Computed values

compound & space group & theory & energy at which direct absorption first reaches 1 per micrometre [eV] & computed E_onset − E_g [eV] & energy at which direct absorption first reaches 10 per micrometre [eV] & direct contribution to the absorption coefficient at 589 nm [per μm] & theoretical maximum power conversion efficiency of a 0.5 μm thick solar cell from direct absorption [%] \\
\hline
C12H14N2O & P2_1 & r2SCAN+rVV10 shifted to the HSE06 gap & 5.27 & 0.09 & 5.46 & 0.00 & 0.0 \\